First-principles data

Calculations on C12H10Cl2CsN2O4 [P-1] with DFT-r2SCAN yield a r2SCAN band gap without spin-orbit coupling of 0.52 eV. Calculations on InCrTaO6 [P42nm] with r2SCAN+U yield a theoretical lowest direct bandgap of 0.50 eV and a theoretical band gap with SOC of 0.46 eV. With r2SCAN+rVV10, we obtain for CrTa2Te6 [C2/m] a dNN(Cr–Te) of 2.71 Å and a dNN(Ta–Te) of 2.71 Å. With DFT-HSE06, we obtain for CsInC2O6 [R-3] a theoretical lowest direct bandgap of 5.85 eV and a theoretical band gap with SOC of 5.30 eV. Calculations on TiTl2LiCl6 [C2/m] with r2SCAN+U+rVV10 yield a dNN(Ti–Cl) of 2.42 Å, a dNN(Li–Cl) of 2.49 Å and a dNN(Tl–Cl) of 3.31 Å. With DFT-r2SCAN, we obtain for GaRu5Ta2B2 [P4/mbm] a magnitude of the Ga quadrupole coupling constant of 11.2 MHz, a Ga NQR frequency ν_NQR (highest line) of 5.60 MHz, a zz component of the B electric-field-gradient tensor in its principal axis system of 0.24 ×10²¹ V/m², a B quadrupolar asymmetry parameter ηQ of 0.53, a magnitude of the B quadrupole coupling constant of 0.233 MHz and a B NQR frequency ν_NQR (highest line) of 0.122 MHz. Calculations on SnIn2 [R-3m] with DFT-r2SCAN yield a Re εr at 633 nm wavelength of -40 and an optical dielectric constant (imaginary part, 633 nm) of 29. Calculations on SrAsH [R3m] with DFT-HSE06 yield a theoretical bandgap of 1.33 eV. Calculations on IrNiNa2O4 [P2/m] with DFT-HSE06 yield a magnitude of the largest Ni magnetic moment within atomic spheres of 1.68 Bohr magnetons and a magnitude of the largest Ir magnetic moment within atomic spheres of 0.49 Bohr magnetons. With DFT-r2SCAN, we obtain for Ag5InSn2 [I4/mmm] an average Bader volume of Ag of 19.1 Å3, an average Bader volume of In of 19.6 Å3 and an average Bader volume of Sn of 22.1 Å3. With r2SCAN+rVV10, we obtain for Nb2Se2IBr [Imm2] an energy above hull (E_hull) of 6 meV per atom, an E_coh of 4.65 eV atom⁻¹, a ρ_calc of 6.10 g cm⁻³ and a formation energy with SOC of -0.997 eV atom⁻¹. Calculations on beta-Dy2B4O9 with DFT-r2SCAN (remark: 4f levels left out) yield a theoretical lowest direct bandgap of 6.41 eV. Calculations on Bi2SrO4 [R-3m] with DFT-HSE06 yield a theoretical bandgap of 3.19 eV. With DFT-r2SCAN, we obtain for CaCuGa6 [P4/mmm] a shortest Ga–Ga distance of 2.42 Å, a dNN(Cu–Ga) of 2.53 Å and a dNN(Ca–Ga) of 3.29 Å. Calculations on Y5MgAu6 [Immm] with DFT-r2SCAN yield a N(EF) with SOC of 0.57 per eV per atom. Calculations on Ni6Zn5Al [P2/m] with DFT-r2SCAN yield an imaginary part of the interband dielectric function at 0.5 eV of 23, an imaginary part of the interband dielectric function at 0.75 eV of 20, an imaginary part of the interband dielectric function at 1 eV of 19, an imaginary part of the interband dielectric function at 1.25 eV of 19, an imaginary part of the interband dielectric function at 1.5 eV of 19 and an imaginary part of the interband dielectric function at 2 eV of 13. Calculations on Li2AgC2O6 [P-1] with DFT-r2SCAN yield a dNN(C–O) of 1.27 Å, a dNN(Li–O) of 1.91 Å and a dNN(Ag–O) of 2.16 Å. Calculations on Sc4Sb3As [Cmmm] with DFT-r2SCAN yield a Re εr at 633 nm wavelength of 7.4 and an optical dielectric constant (imaginary part, 633 nm) of 14. Calculations on AlYLaSi [Amm2] with DFT-r2SCAN yield a zz component of the La electric-field-gradient tensor in its principal axis system of -2.17 ×10²¹ V/m², a La quadrupolar asymmetry parameter ηQ of 0.67, a magnitude of the La quadrupole coupling constant of 10.8 MHz, a La NQR frequency ν_NQR (highest line) of 2.20 MHz, a zz component of the Y electric-field-gradient tensor in its principal axis system of 1.95 ×10²¹ V/m² and an Y quadrupolar asymmetry parameter ηQ of 0.79. With DFT-r2SCAN, we obtain for Fe2VGe [Fm-3m] a B0 of 182 GPa. Calculations on Rh2ScGe [P4/mmm] with DFT-r2SCAN yield an average Bader volume of Sc of 9.3 Å3, an average Bader volume of Rh of 17.8 Å3 and an average Bader volume of Ge of 15.0 Å3. With r2SCAN shifted to the HSE06 gap, we obtain for Rb3YAs2O8 [P-3m1] a refractive index for 589 nm light polarised normal to the c axis of 1.68 and a c-axis refractive index at 589 nm of 1.69. With r2SCAN+rVV10, we obtain for Ba3Zr2S7 [P42/mnm] a B/G of 2.73, a longitudinal wave velocity of 4.81 km s⁻¹, a sound velocity vT (shear mode) of 2.39 km s⁻¹, a Debye sound velocity vD of 2.68 km s⁻¹, a Debye temp. of 267 K and a minimal lattice thermal conductivity (k_min) of 0.60 W/m-K. Calculations on Sn6V6Y [P6/mmm] with DFT-r2SCAN yield a number of 5p electrons per tin atom in filled states of 2.9 and a band center ε_5p − EF of occupied Sn states of -2.97 eV. With DFT-r2SCAN, we obtain for In4CuSc5 [P4/mmm] a ⟨ε2^inter⟩ (800–2500 nm) of 26. Calculations on Ga4Pt3IrSr2 [P-4m2] with DFT-r2SCAN yield an average Bader volume of Sr of 17.5 Å3, an average Bader volume of Ir of 23.4 Å3, an average Bader volume of Pt of 25.9 Å3 and an average Bader volume of Ga of 14.6 Å3. Calculations on BaMg2Pd [Cmcm] with DFT-r2SCAN yield a C11 of 60.8 GPa, a C12 of 20.8 GPa, a C13 of 32.8 GPa, a C22 of 42.0 GPa, a C23 of 18.5 GPa and a C33 of 56.6 GPa. Calculations on Ga2Pd3Y [P6/mmm] with DFT-r2SCAN yield a volume of 17.5 Å^3/atom. Calculations on Ag5PdY6 [Cmmm] with DFT-r2SCAN yield an average Bader volume of Y of 16.9 Å3, an average Bader volume of Pd of 30.8 Å3 and an average Bader volume of Ag of 29.7 Å3. Calculations on EuCa2SbO6 [Pc] with DFT-r2SCAN yield an energy above hull (E_hull) of 2 meV per atom, an E_coh of 5.34 eV atom⁻¹, a ρ_calc of 5.63 g cm⁻³ and a formation energy with SOC of -2.753 eV atom⁻¹. With r2SCAN shifted to the HSE06 gap, we obtain for Rb2Zn(SeO4)2·6H2O [P21/c] a direct optical absorption onset E_onset at 1 μm⁻¹ of 6.95 eV, a theoretical energy difference ΔE (absorption onset minus band gap) of 0.90 eV, a direct optical absorption onset E_onset at 10 μm⁻¹ of 7.39 eV, a direct contribution to the absorption coefficient at 589 nm of 0.00 per μm and an ideal PCE at 0.5 μm absorber thickness (direct transitions only) of 0.0 %. Calculations on AlTa6Si [Pm-3] with DFT-r2SCAN yield a formation enthalpy of -0.23 eV atom⁻¹.